Calculated properties

HSE06 run on In3Ga2PSb4 (space group R3m), Bi substituting for Sb (site 2 of 4), 1 in 16 finished: density of states within about 0.4 eV of the Fermi level = 0.056 states/eV per atom
PET-OMat-S (machine-learned potential) run on Fe₈Co (space group I4/mmm) finished: volume = 11.5 Å³/atom
GGA-PBEsol run on Zn₂Cd₂S₃Se (space group Pmm2) finished: energy of formation = -0.67 eV/atom
HSE06 run on Al₂SbAs (space group Cmmm) finished: calculated band gap = 1.58 eV
GGA-PBEsol run on Co5Pd (space group P-3m1) finished: density of states within about 0.4 eV of the Fermi level = 0.980 states/eV per atom, spin polarisation near the Fermi level = -49.74 %, largest spin moment on one atom = 1.801 μB
PET-OMAD-S (machine-learned potential) run on Au₃Cu₈ (space group C2/m), neutral Cu vacancy (VCu) (site 3 of 4), 33-atom cell, Au-rich finished: defect formation energy = 0.82 eV
LDA run on SrCaPt (space group F-43m), neutral Pt vacancy (VPt), 48-atom cell (remark: doubtful: a missing or small moment may come from starting with too little spin, or none) finished: net spin moment of the cell = 0.000 μB, largest spin moment on one atom = 0.000 μB
r²SCAN run on Sc₄RhPd₃ (space group P4/mmm) finished: volume = 17.5 Å³/atom
r²SCAN run on Ag₈Cu(0001) surface (space group R-3), 6.9 Å film (remark: doubtful) finished: density of states within about 0.2 eV of the Fermi level = 0.259 states/eV per atom
r²SCAN run on Hf₂ZrTiN₄ (space group R-3m), W at the Hf position (WHf), 1 in 8 finished: density of states within about 0.4 eV of the Fermi level = 0.338 states/eV per atom
GGA-PBEsol run on CdZn₃Se₃Te (space group R3m) finished: elastic Debye temperature = 232.9 K
r²SCAN run on GaMoO₄F(100) surface (space group P4/nmm), 13.6 Å film (remark: doubtful: it includes the strain energy of another functional's geometry) finished: surface energy = 0.49 J/m2
WC run on Ti3TaIn2 (space group P4/mmm), (110) surface, 4.6 Å film (remark: doubtful: it includes the strain energy of another functional's geometry) finished: surface energy = 1.79 J/m2
r2SCAN+D3(BJ) run on VPtS₂Se₂ (space group C2/m), two-dimensional crystal, 2 layers finished: density of states within about 0.2 eV of the Fermi level = 0.282 states/eV per atom, spin polarisation near the Fermi level = 51.13 %, largest spin moment on one atom = 1.229 μB
PET-OMAD-S (machine-learned potential) run on Ag₇Al (space group Pmmm), Au at the Ag position (AuAg) (site 3 of 4), 1 in 28 finished: substitution energy = -0.10 eV
r²SCAN run on cubic dititanium carbide finished: lattice constant a = 8.620 Å; vs observed: a = 8.6 Å (ordered carbon vacancies, 33 at.% C)
r²SCAN run on B₃PAsSb (space group Cm), neutral Sb vacancy (VSb), 36-atom cell, from the pure elements finished: defect formation energy = 4.24 eV
SevenNet-l3i5 (machine-learned potential) run on HfTiSe₄ (space group Imma), neutral interstitial Se (Seᵢ), 24-atom cell, from the pure elements finished: defect formation energy = 1.37 eV
HSE06 run on PdNi₂B (space group Cmcm), Cl at the B position (ClB), 1 in 6 (remark: doubtful: it relaxed to a cell whose proportions differ from the given one's by over 8%) finished: substitution energy = 2.70 eV
rev-vdW-DF2 run on NaAlSe2 (space group I-42d), (110) surface, 9.4 Å film finished: ionization energy = 5.69 eV
r²SCAN run on HfRuFeGa (space group F-43m), neutral Fe vacancy (VFe), 32-atom cell finished: density of states within about 0.4 eV of the Fermi level = 0.591 states/eV per atom, spin polarisation near the Fermi level = -40.34 %, net spin moment of the cell = 8.904 μB, largest spin moment on one atom = 2.820 μB
vdW-DF3-opt2 run on Hf₂Zr₃Se₄Te₆ (space group Cm), two-dimensional crystal, 2 layers finished: density of states within about 0.2 eV of the Fermi level = 0.203 states/eV per atom
r²SCAN run on Ru₃Ir₂NiAl₂(110) surface (space group P4/mmm), 7.7 Å film finished: calculated band gap = 0.00 eV
PET-MAD-S 1.6 (machine-learned potential) run on CsBr₂ (space group I4/mmm) finished: energy of formation = -1.54 eV/atom
SevenNet-l3i5 (machine-learned potential) run on CsVSe₃ (space group C222₁), neutral Se vacancy (Vac_Se) (next to 2 V), 40-atom cell, from the pure elements finished: defect formation energy = -0.19 eV
r²SCAN run on Zr2Ir3PtSi4 (space group P-4m2) finished: density of states within about 0.4 eV of the Fermi level = 0.356 states/eV per atom
GGA-PBEsol run on Co₂Ni₃Cu (space group P-3m1), neutral Cu vacancy (VCu), 36-atom cell, from the pure elements finished: defect formation energy = 1.66 eV
vdW-DF-cx run on SrPtZn(100) surface (space group P4/nmm), 10.8 Å film finished: work function = 3.16 eV
GGA-PBEsol run on SrAgCu (space group I-4m2) finished: elastic constant C33 = 89.28 GPa, elastic constant C44 = 19.52 GPa, Poisson's ratio (Hill average) = 0.337, longitudinal speed of sound in a polycrystal = 3.540 km/s, transverse speed of sound in a polycrystal = 1.756 km/s, elastic Debye temperature = 203.9 K
r2SCAN+SOC run on Ga3Al2P4Sb (space group Imm2), (010) surface, 7.9 Å film (remark: doubtful: it includes the strain energy of another functional's geometry) finished: surface energy = 0.82 J/m2
r²SCAN run on Ta₆PdPt (space group Pm-3) finished: energy of formation = -0.31 eV/atom
MACE-MPA-0 (machine-learned potential) run on TiMnAl₂ (space group P4/mmm), neutral C interstitial (Cᵢ), 32-atom cell, from the pure elements finished: defect formation energy = -0.44 eV